[r2SCAN + spin-orbit coupling] orthorhombic Mn2Zn6Ga (No. 69): Mn orbital moment for magnetization along the b axis = 0.009 μ_B, Mn orbital moment for magnetization along the a axis = 0.009 μ_B
[GGA-PBEsol] SrRuO3 (R-3c): ρ(300 K) = 54.0 μΩ cm; vs lab value: SrRuO3 (GdFeO3-type orthorhombic perovskite, Pnma): resistivity 200 μΩ cm (single crystal, 300 K, approximate)
[r2SCAN + spin-orbit coupling] tetragonal VCrCo (No. 129): orbital moment of Cr for c-axis magnetisation = -0.007 μ_B, Cr orbital moment for magnetization along the a axis = -0.005 μ_B
[r2SCAN meta-GGA] Cu3Ir3S8 (R-3m), 193Ir Mössbauer spectrum: nuclear quadrupole splitting of Ir = -2.08 mm/s, iridium electric field gradient (V_zz) = -13.4 ×10²¹ V/m², (V_xx − V_yy)/V_zz at the Ir site = 0.19
[r2SCAN+rVV10] AuInS2 (Pccm): gold electric field gradient (V_zz) = -51.0 ×10²¹ V/m², (V_xx − V_yy)/V_zz at the Au site = 0.02, absolute value of the nuclear quadrupole coupling constant of gold = 674 MHz, highest-frequency Au NQR line = 337 MHz
[r2SCAN meta-GGA] La2Sn5 on InGaP2(001): areal energy density of the interface = -0.36 J/m2
[r2SCAN meta-GGA] orthorhombic Ba8Au2In3 (No. 65): gold electric field gradient (V_zz) = 5.22 ×10²¹ V/m², (V_xx − V_yy)/V_zz at the Au site = 0.19, absolute value of the nuclear quadrupole coupling constant of gold = 69.0 MHz, highest-frequency Au NQR line = 34.7 MHz
[r2SCAN meta-GGA] La4ZnC (C2/c): zinc electric field gradient (V_zz) = 2.76 ×10²¹ V/m², (V_xx − V_yy)/V_zz at the Zn site = 0.65, absolute value of the nuclear quadrupole coupling constant of zinc = 8.15 MHz, highest-frequency Zn NQR line = 2.28 MHz, carbon electric field gradient (V_zz) = -0.86 ×10²¹ V/m², (V_xx − V_yy)/V_zz at the C site = 0.16